First-principles data

trigonal BiSb₅Te₆ [P3m1], +1% uniaxial strain along [11-20]; PET-OMAD-S+D3(BJ) (machine-learned potential); atomic volume 29.7 Å3/atom
trigonal strontium magnesium niobate [P3̄m1], +0.5% uniaxial strain along [11-20]; PBE; conduction-band effective mass 0.70 m_e